[HSE06, with the vacuum from r²SCAN+rVV10] TaS2I2 (P-1), (001) surface: ionisation energy calculated with HSE06 = 5.54 eV, depth of the HSE06 conduction band edge below the vacuum level at the most stable surface = 3.41 eV